First-principles data

crystal, symmetry, expt., method, remark, enthalpy of formation [eV atom⁻¹]
tin dioxide (SnO2), "P6422, hexagonal", "SnO2 (tetragonal, P42/mnm): formation enthalpy -580.7 kJ/mol (298 K)", DFT-r2SCAN, -, -1.39
Mn2ZnAl, "P4/mmm, tetragonal", -, MACE-MPA-0 (machine-learned potential), -, -0.15
Si3C2Ge, Imm2, -, DFT-r2SCAN, doubtful: it includes the strain energy of another functional's geometry, 0.09
NiRu, "P4/mmm, tetragonal", -, DFT-PBEsol, -, 0.16
Ge2SbGaTe5, "P3m1, trigonal", -, DFT (LDA), doubtful: it includes the strain energy of another functional's geometry, -0.06
Bi2SSeTe, "R3m, rhombohedral", -, PBE+D3(BJ), -, -0.32
ordered OsRuGe0.5Sn1.5, "P1, triclinic", -, AM05, -, 0.10
wolframite-type ScTaO4, P2/c, -, DFT-PBE, -, -3.19